compound & symmetry & functional & remark & highest zone-center phonon frequency [cm⁻¹] \\
\hline
NiReS4 & P2/m, No. 10 & PET-OMat-S (machine-learned potential) & doubtful: it relaxed to a cell whose proportions differ from the given one's by over 8%; without LO-TO splitting & 407 \\